Calculated properties

| Crystal | Space group | System | Theory | Remark | Result |
|---|---|---|---|---|---|
| single Ru adatom at an A step (with a square microfacet) of Pd(111) | - | - | DFT-PBEsol | the adatom is metastable, as it's lower once it enters or rearranges the surface | distance to the nearest Pd atom at the step's foot 2.49 angstrom; Bader charge at the foot of the step 0.35 e; absolute Hirshfeld spin moment at the foot of the step 2.28 μB |
| thermal ALD of W on W(110) from W(CO)6, then O2, then CH3OH | - | doses: 10 Pa for 2 s then 100 Pa for 10 s then 100 Pa for 10 s, with 5 s purges | a mean-field microkinetic model on rev-vdW-DF2 (worse than guessing on published processes) | this model missed its lab check; the model has no sink for the precursor's carbon, so any that stays limits growth; no sign that the precursor is stable; saturation is unsure, as dense layers rebuild the surface; rests on which adsorbates are assumed to crowd each other; the precursor may go on decomposing, so the real window may end far lower; the film may be impure | upper temperature limit of the ALD window (scanned from 50 to 400 °C) 400 °C |
| Ge dangling bond (backed by two Si and one Ge) with N in place of the Ge near the interface of SiO2 on relaxed Si0.25Ge0.75(001) | - | 1.4 Å into the Si0.25Ge0.75 from interface 1 | DFT-HSE06 | one site in one model | net spin magnetic moment in charge state 0 0.00 μB; minimum bond length at the N atom (N–Si bond), charge state 0 1.786 angstrom; Q(N) from IAO analysis, charge state 0 -0.94 e |
| C2H6* → 2 CH3* on Pt(111) | - | - | optB88-vdW//rev-vdW-DF2 | not checked against measurements | energy of reaction with all species adsorbed separately -0.04 eV |
| N vacancy near the interface of SiO2 on Si3N4 (model 2) | - | 6.3 Å into the amorphous Si3N4 from interface 2, at a site bonded to 3 Si, Fermi level at the VBM of amorphous Si3N4, against N2 molecules | DFT-r2SCAN | one site in one model; its rebonding leaves an atom further out short of a bond; not checked against measurements | formation energy (q = +3) 1.42 eV |
| wurtzite GaN | P63mc | Li_Ga–Mn_Ga complex, in its lowest form at each charge | DFT-HSE06 | not checked against measurements | relaxation volume ΔV_rel of the -2 charge state, Fermi energy at the valence band edge 3.3 Å3; V_rel (q = -2, EF = CBM) -8.9 Å3; strain derivative of the defect formation energy, dE_f/dε, for biaxial tension in the (001) plane, q = -2, EF at the VBM -47 meV/%; strain derivative of the defect formation energy for uniaxial stress along [100] (tensile strain positive), charge state -2, EF at the VBM, minimum over defect orientations -29 meV/%; strain coefficient of the formation energy (tension positive) for uniaxial loading along [100] with free lateral relaxation, most positive over orientations, charge -2, Fermi level at EV -9 meV/% |
| P diffusion along the (21-31) twin boundary in hcp Ru | - | - | DFT-r2SCAN | this method missed its lab check | P interstitial/interstitialcy migration energy, [-12-1-3] direction 1.45 eV; migration barrier of the P interstitial or interstitialcy (in the plane, perpendicular to [-12-1-3]) 2.19 eV |
| Rh(CH2CHCH2)3* dissociation into Rh(CH2CHCH2)2* and CH2CHCH2* on I-precovered Rh(111) (3.8 I/nm²) | - | 1.57 nm² cell | r2SCAN+rVV10//rev-vdW-DF2 | the same calculation in rev-vdW-DF2 missed its lab check on clean surfaces' barriers; any barrier to entering the layer is left out; only an estimate, as no saddle converged; the slab's lower magnetic state isn't used | Ea,app (from the gas-phase reactant) -1.28 eV |
| V_Si near the SiO2/4H-SiC(11-20) interface | - | 5.3 Å into the 4H-SiC from interface 1, at a site bonded to 4 C | TASK | one site in one model; the same calculation in HSE06 missed its lab check | ε(-1/-2) − E_VBM, 4H-SiC 1.93 eV; ε(-2/-3) − E_VBM, 4H-SiC 2.41 eV; ε(-3/-4) − E_VBM, 4H-SiC 2.96 eV |
| zinc-blende GaP | F-43m | vacancy of P next to interstitial H, charge +1, spin 1/2, about Cs symmetry, nucleus: P with 4 Ga at 2.34 to 2.36 Å, 2.34 Å from the atom with the most spin | DFT-HSE06 | this charge is never the stable one; the isotropic part lacks core polarization | isotropic ³¹P hyperfine coupling constant 104 MHz; ³¹P anisotropic hyperfine coupling constant b (A∥ = a + 2b) 20.1 MHz |
| amorphous SiO2 surface carrying 4.1 × 10¹⁴ OH/cm² | - | band of the antisymmetric Si-O stretch of O bonded to two Si (one mode per cell) at the reacting site after the step O-H* + SiMe3(OEt) → O-SiMe2(OEt)* + CH4, 1.5 nm² cell | DFT-PBEsol | not checked against measurements; one small patch, and a learned potential made the glass; the product may have lower forms; rough, from few k-points | infrared intensity per cell, sum of the two in-plane polarizations 210 km/mol |
| hexagonal TaN | P-6m2 | vacancy-assisted osmium migration, on N's site, paired with a vacancy of N | PBEsol on r2SCAN geometries | the same calculation in r2SCAN missed its lab check; may not be converged with the cell's size | activation energy for diffusion with a frozen-in vacancy concentration 1.31 eV |
| amorphous oxide of In and Ga in the atomic ratio 1:5 | - | O atom (of a hydroxyl; neighbours Ga at 1.87 Å (which has 4 O), Ga at 2.06 Å (5 O); H at 0.972 Å; 0.97 Å from the defect) at interstitial H (charge +1; as a hydroxyl; nearest metals Ga at 2.4 Å, Ga at 2.5 Å, Ga at 2.6 Å, Ga at 2.8 Å and Ga at 3.1 Å) | DFT-r2SCAN | not checked against measurements; a learned potential made the glass; includes a lasting rearrangement of the glass; without the cell's charged background, about 0.2 eV higher per unit of positive charge; with the core hole its sign may differ | initial-state ΔBE(O 1s) vs. the O mean in the defect-free film 0.38 eV; initial-state chemical shift of the O 1s XPS binding energy from the same atom's defect-free value 0.52 eV |
| reaction Cu(Cp)* → Cu(cyclo[CCHCHCHCH])* + H* on Cu(111) | - | - | harmonic transition-state theory on rev-vdW-DF2 | this method missed its lab check on barriers | log10 kf(200 °C) in s⁻¹ -2.1; log10 kf(300 °C) in s⁻¹ 0.6; log10 kf(400 °C) in s⁻¹ 2.4 |
| hexagonal Ti5Si3 | P63/mcm | bound He–vacancy pair, with the vacancy on the Ti site,, the lowest of the inequivalent Ti sites, He next to 8 Ti and 6 Si | DFT-r2SCAN | - | d_min(He-Ti) 2.43 angstrom; d_min(He-Si) 2.63 angstrom; d(He–V_Ti) with the vacancy at the nearest ideal Ti site 0.00 angstrom |
| clean RuAl(110) | - | ordered monolayer of the phosphonic acid C4H11O3P (R-PO(OH)2 → RPO3H* + ½ H2, R = butyl), 3.99 molecules per nm², 1 per cell | r2SCAN+rVV10 on rev-vdW-DF2 geometries | this kind of calculation missed its lab check; r2SCAN+rVV10's magnetism here may be an artefact; such changes were mostly too negative | work-function modification Δϕ due to the coating -1.07 eV |